r2SCAN run on hexagonal TaN (P-62m, #189), vacancy-assisted Ru migration, on Ta's site, paired with a vacancy of Ta finished: Bader charge of Ru (in the lowest state) = 0.16 e, magnetic moment of Ru (in the lowest state) = 0 μB, relaxation volume (in the lowest state) = -4.5 Å³, shortest Ru-N distance (in the lowest state) = 2.03 Å, shortest Ru-Ta distance (in the lowest state) = 2.55 Å
harmonic transition-state theory on optB88-vdW//rev-vdW-DF2 run on decomposition of AlH(CH3)2* to AlH(CH3)* + CH3* on Cl-covered Al/Ir-terminated IrAl(110) at 7.8 Cl/nm², 1.02 nm² cell (remark: the same calculation in rev-vdW-DF2 missed its lab check on clean surfaces' barriers; the saddle has no imaginary mode on a rigid slab; the surface itself rearranges; the layer rearranges into a higher form than its reference, and a lower one may exist; the barrier may be too low, as DFT didn't follow the whole path; any barrier to entering the layer is left out) finished: log10 of the reaction probability per collision from the gas (300 °C, if the layer doesn't block it) = 0.0
r2SCAN run on interstitial O at the Σ3 (112)[1-10] symmetric tilt grain boundary in L12 Al3Sc, 1.22 solute atoms per nm² finished: shortest O-Al distance = 1.82 Å, shortest O-Sc distance = 2.08 Å, Bader charge of the O solute = -1.75 e, expansion normal to the boundary, relative to the clean one = 0.12 Å
HSE06 run on C_Hf defect near the interface between amorphous HfO2 and the amorphous InGaZn4O7 beneath it, 1.2 Å into the amorphous HfO2 from interface 1, at a site bonded to 5 O (remark: one site in one model; includes a wider rearrangement of the stack; involves a charge at which the stack's own anions bond to each other; this method missed its lab check; includes rebonding) finished: mass-weighted displacement ΔQ between the charge states (+2/0) = 18.7 amu^½ Å
LAK on r²SCAN geometries run on Ga-Zn-O in the amorphous phase (Ga:Zn at. ratio 1:5), O atom (bonded to 2 Ga and 1 Zn; 2.96 Å from the defect) at an O vacancy holding two H (charge +2; as one H on metal and a hydroxyl; the missing O was bonded to 2 Ga and 1 Zn; nearest metals Ga at 1.7 Å, Zn at 2.0 Å, Ga at 2.9 Å, Zn at 3.0 Å and Ga at 3.3 Å) (remark: such values missed their lab check; a learned potential made the glass) finished: quadrupole coupling C_Q of ¹⁷O = 4.72 MHz
r²SCAN+rVV10 run on single Fe atom on freestanding monolayer 1H-MoSe2 with one Mo and three adjacent Se atoms removed from the upper face, at the transition state for passing through finished: height above the sheet's mid-plane = 0.05 Å, Bader charge of Fe = 0.58 e, Hirshfeld moment of Fe = 2.87 μB, net spin moment = 2 μB, shortest Fe-Se distance = 2.35 Å, shortest Fe-Mo distance = 2.68 Å
PBE0-D3(BJ) on r²SCAN+rVV10 geometries run on amorphous HfO2, reaction Hf-O + H2S → Hf-SH + H-O of one molecule with one Hf-O bond, at one 2.12 Å bond picked for a low transition state, with the attacked Hf bonded to 7 O, and the leaving O to 3 Hf at angles of 103° and 141° to the bond (remark: a learned potential made the glass) finished: calculated gap of the cell at Γ (before the molecule comes) = 6.44 eV, calculated gap of the cell at Γ (with the molecule beside it, before it reacts) = 6.02 eV
r²SCAN on HSE06 geometries run on alpha-Al2O3, Mg-N pair (Mg(Al)–N(O)), charge +3, spin 1/2, about C1 symmetry, nucleus: Mg with 5 O at 1.89 to 2.16 Å and 1 N at 2.11 Å, part of the defect, 2.11 Å from the atom with the most spin (remark: the isotropic part lacks core polarization) finished: isotropic ²⁵Mg hyperfine coupling a = 1.26 MHz, axial ²⁵Mg hyperfine coupling b (A∥ = a + 2b) = -0.63 MHz
HSE06 run on orthorhombic Sb2Se3, Bi-for-Se substitution, on the 4c site with 3 Sb neighbours at a mean 2.87 Å, with the pure elements as reservoirs (remark: a lower state may be missing; not checked against measurements) finished: formation energy with Fermi level in mid gap = 1.19 eV, most stable charge with Fermi level in mid gap = 1 e, formation energy with Fermi level at valence band top (charge +1) = 0.46 eV
r²SCAN+rVV10 on rev-vdW-DF2 geometries run on clean Ni(111) single-crystal surface, ordered monolayer of the amine C6H7N (R-NH2 → RNH2*, R = phenyl) (remark: this kind of calculation missed its lab check) finished: packing density with the lowest energy per molecule (out of 3.21, 3.85 and 4.81) = 3.21 molecules/nm²
r²SCAN on r²SCAN+rVV10 geometries run on pristine GaN (10-10) facet, Xe atom (bonded to 2 F) of intact adsorbed XeF2, coverage 1.01 per nm² (remark: at best metastable, as a reacted form is lower; less sure, as electrons probably drifted into a level that the hole pulls down) finished: Bader charge of Xe (with the core hole, counting its charge) = 1.23 e, adsorbate's gain of Bader electrons with the core hole (which overstates the charge transfer) = 0.79
r2SCAN run on hexagonal Hf (P6_3/mmc, #194), Ti dissolved (remark: this method missed its lab check on differences between solutes) finished: equilibrium activation energy of diffusion by vacancies, from its most stable site = 3.43 eV
r²SCAN+rVV10 run on borosilicate glass with a 4:15 molar ratio of boron to silicon (model composition Si30B8O72), reaction B-O + H2 → B-H + H-O of one molecule with one B-O bond, at one 1.37 Å bond picked for a low transition state, with the attacked B bonded to 3 O, and the leaving O to 1 B and 1 Si at an angle of 124° to the bond, with the molecule beside it, before it reacts (remark: the glass is a bond-switching model) finished: distance from the attacked B to the leaving O = 1.37 Å, distance from the attacked B to the molecule's attacking H = 2.72 Å, distance from the molecule's attacking H to the transferred H = 0.75 Å, distance from the leaving O to the transferred H = 2.73 Å
r2SCAN run on orthorhombic IrSi (Pnma, #62), Li-for-Si substitution finished: Bader charge of Li = 0.84 e, magnetic moment of Li = 0 μB, relaxation volume = -0.7 Å³, shortest Li-Ir distance = 2.49 Å, shortest Li-Si distance = 2.65 Å
RPBE on rescaled r²SCAN geometries run on Al (Fm-3m), Ti-F pair (Ti on Al's site and F off-centre on a vacant Al site), 108-site supercell, 3.52 Å apart, on lattice sites 3.99 Å apart, sharing 2 host neighbours, F beside 3 Al (remark: the same calculation in r2SCAN missed its lab check on indium's pairs in Cu and Ag; may include binding to the vacancy beside F; the interaction reaches far, so further shells and periodic images may matter; may not be converged with the k-mesh) finished: binding energy (positive if they attract) = 0.087 eV
PBEsol ΔSCF on r²SCAN+rVV10 geometries run on pristine InP (110) facet, surface In atom (bonded to 2 P, and to O of the adsorbate; 0.6 Å below the adsorbate-free surface's top heavy atom) beside reacted RuO4 (split into O3Ru (on In and P) and O (on In and P)), coverage 0.68 per nm² (remark: its lab check passed, but had no case like this; other products may be lower) finished: core-level In 3d5/2 binding-energy shift (relative to the substrate's own line) = 0.76 eV
r2SCAN run on amorphous indium gallium zinc oxide with an atomic ratio of In:Ga:Zn = 1:1:4, Zn atom (bonded to 4 O; 3.89 Å from the defect) at an O vacancy with one H 2.9 Å away (charge -1; as H on metal; the missing O was bonded to 4 Zn; the metals nearest to the vacant site are Zn at 1.1 Å, Zn at 1.6 Å, Zn at 2.2 Å, Zn at 3.2 Å and Zn at 3.3 Å) (remark: not checked against measurements; a learned potential made the glass; metals trap two of the electrons, and in HSE06 such forms are almost never as stable as charge +1; includes a lasting rearrangement of the glass; without the cell's charged background, about 0.2 eV higher per unit of positive charge; with the core hole its sign may differ) finished: initial-state Zn 1s binding-energy shift (relative to its element's mean in the defect-free film) = -0.08 eV, initial-state Zn 1s binding-energy shift (relative to the same atom without the defect) = 0.04 eV
r2SCAN run on In-Zn-O in the amorphous phase (In:Zn at. ratio 1:1), hydroxyl's O at interstitial H (charge -1; with two electrons trapped on metals) (remark: such values missed their lab check; a learned potential made the glass; most sites may ionize in a larger cell; some sites aren't minima in HSE06; most sites include a lasting rearrangement of the glass; most sites are probably less stable than at charge +1) finished: size of the quadrupole coupling C_Q of ¹⁷O (mean over 30 sites) = 5.25 MHz, size of the quadrupole coupling C_Q of ¹⁷O (lowest of 30 sites) = 2.66 MHz, size of the quadrupole coupling C_Q of ¹⁷O (highest of 30 sites) = 7.03 MHz, scatter (1σ) of the size of the quadrupole coupling C_Q of ¹⁷O (over 30 sites) = 1.15 MHz, size of the quadrupole coupling C_Q of ¹⁷O (mean over the 4 sites where it's bonded to 2 In) = 6.15 MHz, size of the quadrupole coupling C_Q of ¹⁷O (mean over the 8 sites where it's bonded to 2 In and 1 Zn) = 4.72 MHz
r2SCAN run on tetragonal (P42/nmc) ZrO2 co-doped with 3.12 at.% Mg and 6.25 at.% Ta (cation basis), stress-free, one quasi-random Zr29Ta2MgO64 cell (remark: the same calculation in r2SCAN+rVV10 missed its lab check) finished: energy relative to the polar Pca21 phase = 28.8 meV per formula unit
RPBE ΔSCF on r²SCAN+rVV10 geometries run on CoSi2(111) (bare, Si-Co-Si termination), surface Si atom (bonded to 3 Co and 3 Si, and to Cl of the adsorbate; level with the adsorbate-free surface's top heavy atom) beside intact adsorbed WCl5, coverage 0.91 per nm² (remark: its lab check passed, but had no case like this; may be in another magnetic state; at best metastable, as a reacted form is lower) finished: core-level Si 2p3/2 binding energy (from the Fermi level, calibrated to one measured line) = 99.62 eV, core-level Si 2p3/2 binding-energy shift (relative to the substrate's own line) = 0.12 eV
B3LYP-D4/C-PCM run on IM2 along the aqueous-phase pathway for Si–N bond breaking by the OH⁻ anion in the Si(NH2)2F-NHSiH3 cluster model of silicon nitride, 6 further explicit waters, etchant at 1 mol/L, associative path; at this point: adduct finished: Si-N distance (bond to the leaving group) = 2.068 Å, Si-O distance (new bond) = 1.661 Å, angle between the new bond and the bond to the leaving group = 85 degrees
ωB97X-D3(BJ) run on Al(C2H5)2Cl···Si(CH2CH3)(CH3)3 product complex formed by gas-phase ligand exchange between Al(C2H5)3 and SiCl(CH3)3, singlet finished: entropy at 298 K and 1 bar relative to the separated reactants = -165.8 J/(mol K), total Hirshfeld charge on the first reactant's atoms = 0.11 e
r²SCAN+rVV10//rev-vdW-DF2 run on IrO3* dissociation to IrO2* + O* at the (100) surface of iridium (remark: this method puts whole depositions too far uphill) finished: reaction energy (each species adsorbed separately) = -1.13 eV
HSE06 on r²SCAN geometries run on amorphous In-Ga oxide (In:Ga = 1:1), H atom (neighbours Ga at 1.58 Å (which has 3 O), In at 2.22 Å (5 O); nearest O at 2.78 and 2.81 Å) at an O vacancy holding two H (charge +2; as one H on metal and a hydroxyl; the missing O was bonded to 2 In and 1 Ga; nearest metals Ga at 1.8 Å, In at 2.3 Å, In at 2.9 Å, In at 3.7 Å and Ga at 3.7 Å) (remark: such values missed their lab check, which had only other elements; a learned potential made the glass) finished: quadrupole coupling C_Q of ²H = 0.077 MHz, field-gradient asymmetry η = 0.15
DD-PBE0 on HSE06 geometries run on AlN, Os-for-Al substitution, charge +3, spin 1, about C3v symmetry, nucleus: N with 4 Al at 1.86 to 1.91 Å, 3.7 Å from the atom with the most spin, mean of 6 alike finished: isotropic ¹⁴N hyperfine coupling a = 0.65 MHz, axial ¹⁴N hyperfine coupling b (A∥ = a + 2b) = 0.25 MHz, quadrupole coupling eQVzz/h of ¹⁴N = 0.12 MHz, net spin on the atom (in its Voronoi cell) = 0.008 electrons
PBEsol on HSE06 geometries run on hafnon (HfSiO4), B-Ti pair (B(Si)–Ti(Hf)), charge 0, spin 1/2, about Cs symmetry, nucleus: Si with 4 O at 1.62 to 1.64 Å, 3.14 Å from the atom with the most spin (remark: a lower, rearranged state exists; the isotropic part lacks core polarization) finished: isotropic ²⁹Si hyperfine coupling a = 3.19 MHz, axial ²⁹Si hyperfine coupling b (A∥ = a + 2b) = -0.33 MHz
LAK on r²SCAN geometries run on Cl-doped In2O3 (Ia-3, 4.8×10²⁰ cm⁻³, 1.04% of O sites substituted), periodic array of neutral dopants, at the undoped r2SCAN lattice, no spin-orbit coupling (remark: the same calculation in HSE06 missed its lab check) finished: Fermi level above the valence band edge = 2.739 eV, rise of the absorption edge = 0.830 eV, optical effective mass of the electrons = 0.336 m_e, unscreened plasma energy = 1.40 eV
r²SCAN+rVV10 run on bare, unpassivated (101) surface of the anatase polymorph of TiO2, N atom (bonded to N and C) of intact adsorbed benzotriazole, coverage 0.86 per nm² finished: bond length N-N = 1.29 Å, bond length N-C = 1.36 Å, height above the adsorbate-free surface's top heavy atom = 2.2 Å
HSE06 run on stibnite Sb2S3 (Pnma, #62), vanadium-for-Sb substitution, on the 4c site with 5 S neighbours at a mean 2.70 Å finished: distance from the V atom to its nearest neighbour, S (charge +2) = 2.05 Å, displacement of the V atom from the lattice site (charge +2) = 0.75 Å, distance from the V atom to its nearest neighbour, S (charge +1) = 2.08 Å, displacement of the V atom from the lattice site (charge +1) = 0.74 Å, distance from the V atom to its nearest neighbour, S (charge 0) = 2.35 Å, displacement of the V atom from the lattice site (charge 0) = 0.34 Å
PBEsol ΔSCF on HSE06 geometries run on atomistic model 2 of the all-amorphous SiO2-on-InGaZnO4 stack, O atom (bonded to 2 Si at 1.60 to 1.64 Å with an angle of 123°; 3.5 Å from the defect's centre; 5.9 Å into the amorphous SiO2 from the other interface) at an O vacancy (charge 0; 5.7 Å into the amorphous SiO2 from the interface) in a stack (remark: atoms' shifts narrowly missed their lab check; one small model of the interface) finished: core-level O 1s binding-energy shift (relative to the same atom without the defect) = -0.05 eV, initial-state part of the O 1s shift (relative to the same atom without the defect) = 0.00 eV, final-state (screening) part of the O 1s shift (relative to the same atom without the defect) = -0.05 eV
rev-vdW-DF2 run on Co 4-atom cluster on α-cristobalite SiO2(101) with 4.9 Cl per square nanometre, lowest form found, unreacted with the surface (remark: the same calculation in r2SCAN+rVV10 missed its lab check; an atom lies within the surface; may include a change of the surface itself; includes the cost of raising sunken adatoms to the surface; a lower flat form between the capping groups may have been missed; a much lower form may have been missed; rests on an intact structure that is metastable against reacting with the surface; the flat form may be barely stable, or a saddle) finished: binding energy per atom against isolated adatoms (positive if bound) = 1.37 eV, energy to detach one atom as an isolated adatom = 2.29 eV
r2SCAN run on zinc blende Si0.5Ge0.5, H-O pair (H(i)–O(i)), an ordered alloy, net spin 1 μB at charge 0 and 0 μB at charge -1 (remark: one charge is never the lowest (negative U)) finished: mass-weighted displacement ΔQ between the charge states (0/-1) = 3.44 amu^½ Å, largest displacement of an atom between the charge states (0/-1) = 0.32 Å